Computed values

PBEsol run on monoclinic GdP5 (P2_1/m, No. 11), (001) surface plane, slab thickness = 10.4 Å finished: mean NN distance = 2.292 angstrom
HSE06 run on tetragonal Fe3Co (P4/nmm, No. 129), (100) surface plane, slab thickness = 7.0 Å finished: calculated band gap = 0.00 eV
MS0 run on trigonal ZnGa2GeO6 (P-3m1, No. 164) finished: calculated E_gap (HOMO-LUMO) = 0.017 eV
HSE06 run on GaSn7Si6Ge10 (P1), middle pair (remark: doubtful: it includes the strain energy of another functional's geometry) finished: pair binding energy (negative = bound) = 0.140 eV
HSE06 run on trigonal GaAl3P3Sb (P3m1, No. 156), neutral Ga vacancy, supercell size: 32 atoms (remark: doubtful: the moment doesn't fit the electron count, so bands are partly filled on this k-mesh) finished: calculated largest eigenvalue gap in the neighborhood of the Fermi level = 0.605 eV, calculated E_gap (HOMO-LUMO) = 0.000 eV, total magnetic moment per cell = 2 μB, largest local magnetic moment (spin contribution) = 0.333 μB
r2SCAN run on trigonal NiCuSb2 (P-3m1, No. 164), (11-20) surface plane, slab thickness = 6.1 Å finished: mean NN distance = 2.542 angstrom, geometric slab thickness excluding atomic radii = 4.161 angstrom, closest atom–atom distance = 2.495 angstrom
PBEsol run on monoclinic MgIrO4 (P2_1/c, No. 14), neutral native O interstitial, supercell size: 24 atoms finished: DOS within ~0.4 eV of EF = 0.619 states/eV per atom
PBEsol run on RuRh4Pt4, film, in (100) orientation,, thickness ≈ 8 Å, indices referred to the ordered cell, Pd substituted for the outermost Pt finished: DOS within ~0.2 eV of EF = 1.531 states/eV per atom